Mo2MgO4 (Fd-3m, cubic), temperature: 300, mass of: Mg, mass: 89.0 by Boltzmann equation in r²SCAN+U, with Mg's mass set to 89 → mean fractional linewidth ⟨Γ/ω⟩ at room temperature from the phonon BTE (r2SCAN+U, one element assigned a different mass) 0.50 %, interband tunnelling share of the lattice thermal conductivity at room temperature (Boltzmann equation, r²SCAN+U, modified mass for one element) 1.37 %, four-phonon scattering fraction for heat-carrying phonons at room temperature (BTE, r2SCAN+U, one element's mass changed) 20.8 %, Λ50 at room temperature (phonon BTE, r2SCAN+U, mass of one element changed) 99.7 nm
FeBaTeO6 (C2, monoclinic) by r2SCAN → modulus of elasticity in shear 40 GPa, elastic modulus 105 GPa
BaSr2P2O8 (R-3m, rhombohedral) by a calculation of effective masses (r²SCAN on HSE06's structure, without spin-orbit coupling) → conduction-band density of states effective mass 1.55 m₀, valence-band DOS effective mass 8.39 m₀, avg. mh* 4.51 m₀, smallest splitting between the lowest and next conduction bands near the conduction band minimum 0.00 eV, lightest principal electron mass 0.86 m₀, effective electron mass mn* in the direction of largest mass 1.29 m₀
NbCrCaSrO6 (Pc, monoclinic) by r²SCAN+U → theoretical density 5.15 g/cm3, decomposition energy (negative if stable) 13 meV atom⁻¹